{"formula": "tetragonal CuPd2Mg", "sg": "I4/mmm", "xc": "DFT (r2SCAN)", "states at the Fermi level [per eV per atom]": 0.22}
{"formula": "monoclinic Cd4MgCa", "sg": "C2/m", "xc": "DFT (r2SCAN)", "states at the Fermi level [per eV per atom]": 0.40}
{"formula": "rhombohedral CuPd2W", "sg": "R3m", "xc": "DFT (r2SCAN)", "states at the Fermi level [per eV per atom]": 0.80}
{"formula": "tetragonal Au2CuPd", "sg": "P4/mmm", "xc": "DFT (r2SCAN)", "states at the Fermi level [per eV per atom]": 0.27}
{"formula": "monoclinic SnGa2In2", "sg": "C2/m", "xc": "DFT (r2SCAN)", "states at the Fermi level [per eV per atom]": 0.39}
{"formula": "tetragonal InPtRhZr", "sg": "I-4m2", "xc": "DFT (r2SCAN)", "states at the Fermi level [per eV per atom]": 0.17}
{"formula": "tetragonal Rh4ScY2Ge3", "sg": "P-4m2", "xc": "DFT (r2SCAN)", "states at the Fermi level [per eV per atom]": 0.50}
{"formula": "monoclinic In5Pt2Mg4", "sg": "P2/m", "xc": "DFT (r2SCAN)", "states at the Fermi level [per eV per atom]": 0.33}